r²SCAN+rVV10 predicts that Ho6FeBi2 [P-62m] has a local magnetic moment on Fe excluding 4f moments of 2.57 μB.